First-principles data

La3AuGa2 in P4/mmm, -1.5% (001) biaxial strain / HSE (remark: without LO-TO splitting) / top zone-centre optical mode 133 cm-1
BaIr2Cu in R3m, -1.2% biaxial strain in the (0001) plane / GGA-PBEsol (remark: without LO-TO splitting) / top zone-centre optical mode 233 cm-1
orthorhombic nickel germanide in Pnma, -1% (001) biaxial strain / HSE (remark: without LO-TO splitting) / top zone-centre optical mode 283 cm-1
KHg2BSe2S2 in Pmn21, on the lattice of AgHg2BSe2S2 / SevenNet-l3i5 (machine-learned potential) (remark: doubtful: this method may have relaxed the cell to another structure than the given one; without LO-TO splitting) / top zone-centre optical mode 578 cm-1
A15 vanadium-gallium, +1.8% shear deformation between [110] and [001] / PET-MAD-S 1.6 (machine-learned potential) (remark: without LO-TO splitting) / top zone-centre optical mode 253 cm-1
La2PdCuGe2 in P-6m2, at 3 GPa / r²SCAN (remark: without LO-TO splitting) / top zone-centre optical mode 239 cm-1
HgSnF6 in R-3 / PET-MAD-S 1.6 (machine-learned potential) (remark: without LO-TO splitting) / top zone-centre optical mode 580 cm-1
Ba2NiAgAs2 in P-6m2 / PET-OMat-S (machine-learned potential) (remark: without LO-TO splitting) / top zone-centre optical mode 196 cm-1
ordered Mg0.75Zn0.25Te in P-43m / AM05 (remark: without LO-TO splitting) / top zone-centre optical mode 269 cm-1
NbPt in Amm2 / HSE (remark: without LO-TO splitting) / top zone-centre optical mode 216 cm-1
tetragonal H4NBr, +1.5% axial strain in the [100] direction / r²SCAN+D3(BJ) (remark: without LO-TO splitting) / top zone-centre optical mode 3268 cm-1; vs expt.: unstrained H4NBr (phase II, disordered cubic (CsCl type), P-43m): highest zone-centre phonon 3135 cm⁻¹ (single crystal, 300 K, F2 N-H stretch (nu3), highest Raman-active fundamental, Raman scattering)
CuPbBi in F-43m / GGA-PBEsol (remark: without LO-TO splitting) / top zone-centre optical mode 104 cm-1